Computed values

We ran OrbMol (a learned potential, on PBE0 structures) on the insertion of AlBr into the H3Si–SiH3 bond and found that its ΔE‡ for insertion is 136.05 kJ/mol and its triplet energy of the inserting species relative to its singlet is 117.28 kJ/mol.
We ran MP2 (PySCF) on the insertion of GaCl into the H3C–SiH3 bond and found that its ΔE‡ for insertion is 216.42 kJ/mol, its ΔE_rxn is 0.70 kJ/mol and its triplet energy of the inserting species relative to its singlet is 351.92 kJ/mol.
We ran ωB97M-V (PySCF, def2-TZVPD) on the insertion of Al(CH3) into the H3Si–SiH3 bond and found that its ΔE‡ for insertion is 89.51 kJ/mol, its ΔE_rxn is -100.85 kJ/mol and its triplet energy of the inserting species relative to its singlet is 223.58 kJ/mol.
We ran HSE06 (PySCF) on the insertion of SiH(OH) into the H3Si–SiH2Cl bond and found that its ΔE‡ for insertion is 5.09 kJ/mol, its ΔE_rxn is -175.85 kJ/mol and its triplet energy of the inserting species relative to its singlet is 140.60 kJ/mol.
We ran CCSD(T) at the basis limit on the insertion of CCl(SH) into the H3C–GeH3 bond and found that its ΔE‡ for insertion is 93.56 kJ/mol, its ΔE_rxn is -250.43 kJ/mol and its triplet energy of the inserting species relative to its singlet is 101.82 kJ/mol.
When the insertion of CFI into the H3C–GeH3 bond is calculated with OrbMol (a learned potential, on PBE0 structures), the ΔE‡ for insertion is 77.91 kJ/mol, the ΔE_rxn is -271.86 kJ/mol and the triplet energy of the inserting species relative to its singlet is 116.46 kJ/mol.
When the insertion of AlCl into the H3Si–SiH3 bond is calculated with CCSD(T) (PySCF, jul-cc-pV(D+d)Z), the ΔE‡ for insertion is 156.04 kJ/mol, the ΔE_rxn is -48.97 kJ/mol and the triplet energy of the inserting species relative to its singlet is 287.68 kJ/mol.
When the insertion of SiH(CH3) into the H3C–SiH3 bond is calculated with OrbMol (a learned potential, on PBE0 structures), the ΔE‡ for insertion is 37.89 kJ/mol, the ΔE_rxn is -213.94 kJ/mol and the triplet energy of the inserting species relative to its singlet is 115.74 kJ/mol.
When the insertion of SiCl(OH) into the H3Si–GeH3 bond is calculated with OrbMol (a learned potential, on PBE0 structures), the ΔE‡ for insertion is 96.85 kJ/mol, the ΔE_rxn is -104.43 kJ/mol and the triplet energy of the inserting species relative to its singlet is 275.18 kJ/mol.
We ran r2SCAN (PySCF) on the insertion of SiHCl into H3Si-SiH3 and found that its ΔE‡ for insertion is 1.86 kJ/mol, its ΔE_rxn is -202.61 kJ/mol and its triplet energy of the inserting species relative to its singlet is 103.00 kJ/mol.
We ran OrbMol (a learned potential, on PBE0 structures) on the insertion of GeH(NH2) into H3C-SiH3 and found that its ΔE‡ for insertion is 132.73 kJ/mol and its triplet energy of the inserting species relative to its singlet is 181.42 kJ/mol.
We ran HSE06 (Psi4) on the insertion of SiH(NH2) into the H3C–SiH3 bond and found that its ΔE‡ for insertion is 96.07 kJ/mol, its ΔE_rxn is -153.72 kJ/mol and its triplet energy of the inserting species relative to its singlet is 147.60 kJ/mol.
When the insertion of SiHCl into the H3Si–OSiH3 bond is calculated with OrbMol (a learned potential, on PBE0 structures), the ΔE‡ for insertion is -4.21 kJ/mol and the ΔE_rxn is -189.36 kJ/mol.
We ran CCSD(T) at the basis limit on the insertion of BCl into the H3Si–SiH2Cl bond and found that its ΔE‡ for insertion is 28.39 kJ/mol, its ΔE_rxn is -216.64 kJ/mol and its triplet energy of the inserting species relative to its singlet is 247.59 kJ/mol.
When the insertion of SiH2 into the H3C–SnH3 bond is calculated with OrbMol (a learned potential, on PBE0 structures), the ΔE‡ for insertion is 3.27 kJ/mol, the ΔE_rxn is -252.64 kJ/mol and the triplet energy of the inserting species relative to its singlet is 95.86 kJ/mol.
When the insertion of BCl into the H3C–SiF3 bond is calculated with CCSD(T) at the basis limit, the ΔE‡ for insertion is 98.53 kJ/mol, the ΔE_rxn is -218.11 kJ/mol and the triplet energy of the inserting species relative to its singlet is 247.59 kJ/mol.
We ran CCSD(T) at the basis limit on the insertion of CH(SH) into the H3Si–SiH3 bond and found that its ΔE‡ for insertion is 13.34 kJ/mol, its ΔE_rxn is -318.98 kJ/mol and its triplet energy of the inserting species relative to its singlet is 84.16 kJ/mol.
When the insertion of CHF into the H3Si–GeH3 bond is calculated with ωB97M-V (PySCF, def2-TZVPD), the ΔE‡ for insertion is 1.97 kJ/mol, the ΔE_rxn is -318.35 kJ/mol and the triplet energy of the inserting species relative to its singlet is 68.05 kJ/mol.
When the insertion of CCl2 into the H3Si–SiH3 bond is calculated with OrbMol (a learned potential, on PBE0 structures), the ΔE‡ for insertion is 13.59 kJ/mol, the ΔE_rxn is -310.43 kJ/mol and the triplet energy of the inserting species relative to its singlet is 85.03 kJ/mol.
We ran CCSD(T) (PySCF, jul-cc-pV(D+d)Z) on the insertion of AlF into the H3C–SiH3 bond and found that its ΔE‡ for insertion is 213.74 kJ/mol, its ΔE_rxn is -40.14 kJ/mol and its triplet energy of the inserting species relative to its singlet is 317.12 kJ/mol.
We ran CCSD(T) at the basis limit on the insertion of BCl into the H3Si–GeH3 bond and found that its ΔE‡ for insertion is 57.58 kJ/mol, its ΔE_rxn is -207.87 kJ/mol and its triplet energy of the inserting species relative to its singlet is 247.59 kJ/mol.
When the insertion of CF(OH) into H3Si-SiH3 is calculated with OrbMol (a learned potential, on PBE0 structures), the ΔE‡ for insertion is 67.39 kJ/mol, the ΔE_rxn is -162.49 kJ/mol and the triplet energy of the inserting species relative to its singlet is 247.77 kJ/mol.
We ran MP2 (PySCF) on the insertion of AlF into the F3Si–NH2 bond and found that its ΔE‡ for insertion is 89.68 kJ/mol and its ΔE_rxn is -63.89 kJ/mol.
When the insertion of GaCl into the H3Si–SnH3 bond is calculated with HSE06 (PySCF), the ΔE‡ for insertion is 155.99 kJ/mol, the ΔE_rxn is -25.91 kJ/mol and the triplet energy of the inserting species relative to its singlet is 345.41 kJ/mol.
We ran MP2 (PySCF) on the insertion of Ga(OH) into the H3Si–SnH3 bond and found that its ΔE‡ for insertion is 127.54 kJ/mol and its ΔE_rxn is -36.42 kJ/mol.
We ran CCSD(T) at the basis limit on the insertion of Si(SiH3)2 into H3C-SiH3 and found that its ΔE‡ for insertion is 34.55 kJ/mol, its ΔE_rxn is -221.65 kJ/mol and its triplet energy of the inserting species relative to its singlet is 46.36 kJ/mol.
When the insertion of As(NH2) into the H3Si–SiH3 bond is calculated with OrbMol (a learned potential, on PBE0 structures), the ΔE‡ for insertion is 29.95 kJ/mol, the ΔE_rxn is -185.69 kJ/mol and the triplet energy of the inserting species relative to its singlet is -11.80 kJ/mol.